{"compound": "B2 CoFe", "space_group": "Pm-3m", "system": "(110) surface, 11.9 Å film", "method": "SevenNet-0 (machine-learned potential)", "surface energy [J/m2]": 2.0}
{"compound": "In3P2As (100) surface", "space_group": "Imm2", "system": "4.2-Å-thick slab", "method": "GGA-PBEsol", "surface energy [J/m2]": 0.5}
{"compound": "chalcopyrite CuAlS2", "space_group": "I-42d", "system": "(110) surface, 5.7 Å film", "method": "PET-MAD-S 1.6 (machine-learned potential)", "surface energy [J/m2]": 0.6}
{"compound": "TiTaRe2", "space_group": "Fm-3m", "system": "(110) surface, 6.7 Å film", "method": "GGA-PBE", "surface energy [J/m2]": 3.1}
{"compound": "lithium silver fluoride LiAgF4", "space_group": "P2_1/c", "system": "(001) face, 12.1-Å-thick slab", "method": "rev-vdW-DF2", "remark": "doubtful: it includes the strain energy of another functional's geometry", "surface energy [J/m2]": 0.3}
{"compound": "Ru-Ni compound RuNi3", "space_group": "Pmmn", "system": "(100) face, 4.1-Å-thick slab", "method": "PET-OMat-S (machine-learned potential)", "surface energy [J/m2]": 2.0}
{"compound": "cesium cadmium phosphide CsCd4P3", "space_group": "R-3m", "system": "(11-20) face, 6.5-Å-thick slab", "method": "r2SCAN+D3(BJ)-ATM", "surface energy [J/m2]": 0.6}
{"compound": "cadmium telluride CdTe", "system": "(110) face, 11.5-Å-thick slab", "method": "PET-OMAD-S+D3(BJ) (machine-learned potential)", "surface energy [J/m2]": 0.5}
{"compound": "rhodium iridium oxide RhIrO4", "space_group": "Cmmm", "system": "(100) face, 9.6-Å-thick slab", "method": "GGA-PBE", "surface energy [J/m2]": 1.5}
{"compound": "ordered In0.5Ga0.5P (11-20) surface", "space_group": "P3m1", "system": "8.1-Å-thick slab", "method": "GGA-PBE", "surface energy [J/m2]": 0.5}
{"compound": "Co (001) surface", "space_group": "Fm-3m", "system": "8.8-Å-thick slab", "measured": "Co (Fm-3m): mean surface energy = 2.282 J/m² (high temperature, near melting point)", "method": "WC", "remark": "doubtful: it includes the strain energy of another functional's geometry", "surface energy [J/m2]": 2.9}
{"compound": "ordered ZnS0.5Se0.5 (11-20) surface", "space_group": "R3m", "system": "7.8-Å-thick slab", "method": "GGA-PBEsol", "surface energy [J/m2]": 0.4}
{"compound": "Cd2SSe", "space_group": "P4/mmm", "system": "(110) surface, 11.1 Å film", "method": "GGA-PBEsol", "surface energy [J/m2]": 0.3}
{"compound": "ordered Mg0.25Cd0.5Zn0.25Te (010) surface", "space_group": "Cm", "system": "9.2-Å-thick slab", "method": "PET-OMat-S (machine-learned potential)", "surface energy [J/m2]": 0.2}
{"compound": "ScCuTe2", "space_group": "P3m1", "system": "(11-20) surface, 8.5 Å film", "method": "PET-OMat-S (machine-learned potential)", "surface energy [J/m2]": 0.4}
{"compound": "Ga2AuBi3", "space_group": "P6/mmm", "system": "(11-20) surface, 8.2 Å film", "method": "PBE+D3(BJ)", "remark": "doubtful: it includes the strain energy of another functional's geometry", "surface energy [J/m2]": 0.6}
{"compound": "matlockite-type SrFBr (100) surface", "system": "4.2-Å-thick slab", "method": "PET-MAD-S 1.6 (machine-learned potential)", "surface energy [J/m2]": 0.3}
{"compound": "Ru-Cu-Al compound RuCuAl4", "space_group": "I422", "system": "(100) face, 11.9-Å-thick slab", "method": "GGA-PBEsol", "surface energy [J/m2]": 1.9}
{"compound": "ordered Cd0.4Zn0.6S0.6Se0.4 (11-20) surface", "space_group": "R3m", "system": "7.9-Å-thick slab", "method": "PET-OMat-S (machine-learned potential)", "surface energy [J/m2]": 0.3}
{"compound": "ordered NbAs0.5P0.5 (100) surface", "space_group": "Pmm2", "system": "15.2-Å-thick slab", "method": "GGA-PBE", "remark": "doubtful: it includes the strain energy of another functional's geometry", "surface energy [J/m2]": 2.3}
{"compound": "hexagonal NiSe", "space_group": "P63/mmc", "system": "(10-10) surface, 12.5 Å film", "method": "MACE-MPA-0 (machine-learned potential)", "surface energy [J/m2]": 0.5}
{"compound": "ferroelectric NbLiO3 (11-20) surface", "system": "5.2-Å-thick slab", "method": "SevenNet-0 (machine-learned potential)", "surface energy [J/m2]": 0.8}
{"compound": "Ti3Ag", "space_group": "Pm-3m", "system": "(111) surface, 9.3 Å film", "method": "LDA", "remark": "doubtful: it includes the strain energy of another functional's geometry", "surface energy [J/m2]": 2.0}
{"compound": "copper zinc selenide CuZnSe2", "space_group": "R3m", "system": "(11-20) face, 3.9-Å-thick slab", "method": "GGA-PBEsol", "surface energy [J/m2]": 0.4}
{"compound": "ordered Sn0.5Ge0.5O2 (100) surface", "space_group": "P-42_1m", "system": "9.2-Å-thick slab", "method": "PBE+D3(BJ)", "remark": "doubtful: it includes the strain energy of another functional's geometry", "surface energy [J/m2]": 1.3}
{"compound": "tantalum tungsten silicide TaWSi4", "space_group": "C2/m", "system": "(100) face, 16.0-Å-thick slab", "method": "MACE-MPA-0 (machine-learned potential)", "surface energy [J/m2]": 2.0}
{"compound": "ordered Sb2Se0.5Te2.5 (010) surface", "space_group": "Cm", "system": "8.5-Å-thick slab", "method": "PBE+D3(BJ)", "remark": "doubtful: it includes the strain energy of another functional's geometry", "surface energy [J/m2]": 0.7}
{"compound": "4H-Ag (0001) surface", "space_group": "P6_3/mmc", "system": "4.7-Å-thick slab", "measured": "Ag (Fm-3m): mean surface energy = 1.1 J/m² (solid-vapour, at the melting point)", "method": "GGA-PBEsol", "surface energy [J/m2]": 1.0}
{"compound": "Ta-Ga compound Ta3Ga2", "space_group": "P4/mbm", "system": "(100) face, 3.4-Å-thick slab", "method": "GGA-PBE", "remark": "doubtful: it includes the strain energy of another functional's geometry", "surface energy [J/m2]": 2.5}
{"compound": "hcp Mg (10-10) surface", "system": "16.5-Å-thick slab", "measured": "Mg (P63/mmc): mean surface energy = 0.79 J/m²", "method": "LDA (VWN)", "remark": "doubtful: it includes the strain energy of another functional's geometry", "surface energy [J/m2]": 0.7}
{"compound": "wurtzite BN (11-20) surface", "system": "5.1-Å-thick slab", "method": "GGA-PBEsol", "surface energy [J/m2]": 2.5}
{"compound": "zinc indium aluminum oxide ZnInAlO4", "space_group": "R3m", "system": "(11-20) face, 8.2-Å-thick slab", "method": "r²SCAN", "surface energy [J/m2]": 1.3}